First-principles data

SrAuO2 [#12] (-0.5% uniaxial strain along [010]) was studied in PBEsol, where its E(ε) − E(0) equals 0.225 meV per atom and its uniaxial stress (tension positive) equals -0.743 GPa.
Within PET-OMAD-S (machine-learned potential), PbCd2S3 [#156] is found to have a formation energy from the elements of -0.5 eV per atom.
YLuSi2O7 [#5] was studied in LDA (remark: doubtful: it includes the strain energy of another functional's geometry), where its formation energy from the elements equals -3.6 eV per atom.
CoNiPd2 [#187] was studied in EAM (force field), where its stiffness matrix element C44 equals 38.95 GPa, its Poisson's ratio (Voigt–Reuss–Hill average) equals 0.362, its longitudinal sound velocity vl (polycrystalline) equals 4.719 km s⁻¹, its polycrystalline transverse sound velocity equals 2.196 km s⁻¹ and its Debye temperature from elastic constants equals 311.3 K.